Within HSE12, the (110) surface plane of Ti2Fe (space group No. 139) (8.3 Å thin film) is found to have a work function of 4.2 eV.